At the r²SCAN level, Hg₃Cu₂P₁₀ [No. 160] shows a shear modulus of 47 GPa and a Young's modulus of 115 GPa.

At the r²SCAN level, CoNi₅S₈ [No. 216] shows a shear modulus of 49 GPa and a Young's modulus of 125 GPa.

At the r²SCAN level, BeAl2SiN4 [I-4] shows a shear modulus of 152 GPa and a Young's modulus of 372 GPa.

According to r2SCAN+rVV10, beta-TeI [C2/m] has a shear modulus of 9 GPa and a Young's modulus of 22 GPa.